First-principles data

[r2SCAN + spin-orbit coupling] Bi4O4Se3 [Amm2] (remark: The undoped crystal's own electrons and holes change the coefficient by 10 μV/K or more up to 10¹⁹ per cm³ at 600 K and up to 10¹⁹ at 900 K, and the second set's often at heavier doping and lower temperature too. Those values hang on the gap, and on giving electrons and holes the same relaxation time. r2SCAN usually makes a gap too narrow. HSE06 gives these bands a gap of 0.71 eV): relaxation-time-normalized electrical conductivity of the undoped crystal parallel to the c axis at 300 K = 0.00067 ×10¹⁸ per Ω m s, relaxation-time-normalized electrical conductivity of the undoped crystal parallel to the c axis at 600 K = 0.061 ×10¹⁸ per Ω m s, relaxation-time-normalized electrical conductivity of the undoped crystal parallel to the c axis at 900 K = 0.30 ×10¹⁸ per Ω m s